compound & system & functional & remark & result \\
\hline
SF6 on Si(100)-(2×1) where every dimer carries one OH on one atom and one H on the other, the OH always on the same side of the row & coverage 0.85 per nm², intact & RPBE-D3//r2SCAN+rVV10 & not checked against measurements; at best metastable, as a reacted form is lower in r2SCAN+rVV10 & adsorption energy E_ads (negative = exothermic) -0.17 eV \\
CH3N(CH3)CH2CH2NCH2 adsorbed on the Si-terminated CoSi2(111) surface & - & r2SCAN+rVV10//rev-vdW-DF2 & the same calculation in rev-vdW-DF2 missed its lab check & E_ads (negative if bound) -2.40 eV; energy of formation from CH4(g), NH3(g) and H2(g) 4.58 eV \\